Simulation summary

crystal  symmetry  method  result
CuAu-type BiNa  -  PBEsol + SOC  superconducting gap Δ 0.056 meV; London magnetic penetration depth 43 nm; coherence length in the superconducting state 2600 nm; Sommerfeld constant γ including the electron-phonon factor (1 + λ) 2.2 mJ/(K² mol of formula units); spin-summed Fermi-level DOS 0.31 per eV per atom; intraband plasma frequency Ω_p 5.6 eV
ThTc2  P63/mmc  PBEsol + SOC  superconducting gap Δ 0.36 meV; spread in the pairing gap Δ 29 %; London magnetic penetration depth 73 nm; coherence length in the superconducting state 120 nm; Sommerfeld constant γ including the electron-phonon factor (1 + λ) 9.4 mJ/(K² mol of formula units); spin-summed Fermi-level DOS 0.80 per eV per atom
shandite Rh3S2Tl2  -  PBEsol + SOC  superconducting gap Δ 0.68 meV; spread in the pairing gap Δ 41 %; London magnetic penetration depth 91 nm; coherence length in the superconducting state 50 nm; Sommerfeld constant γ including the electron-phonon factor (1 + λ) 21 mJ/(K² mol of formula units); spin-summed Fermi-level DOS 0.72 per eV per atom
Y3NiPt2Zn3  P-62m  r²SCAN  superconducting gap Δ 0.30 meV; spread in the pairing gap Δ 20 %; London magnetic penetration depth 62 nm; coherence length in the superconducting state 170 nm; Sommerfeld constant γ including the electron-phonon factor (1 + λ) 25 mJ/(K² mol of formula units); spin-summed Fermi-level DOS 0.73 per eV per atom